DFT results

crystal & symmetry & case & method & result \\
\hline
Ti$_4$V$_2$C$_3$N$_3$ & P3m1, no. 156 & O$_\text{N}$ center (site 2 of 3), 11.1% O substitution & GGA-PBEsol & electronic density of states near the Fermi level (within about 0.4 eV) 0.414 states/eV per atom \\
LaY2Lu3N6 & C2/m & - & GGA-PBEsol & G$_H$ 119.9 GPa; isotropic Young's modulus in the Voigt–Reuss–Hill (VRH) scheme 290.1 GPa; highest Γ-point phonon frequency of the simulation cell 567.5 1/cm; Poisson's ratio (Voigt–Reuss–Hill average) 0.210; polycrystalline longitudinal sound velocity 6.040 km s⁻¹; transverse acoustic velocity v$_T$ in polycrystalline form 3.660 km s⁻¹ \\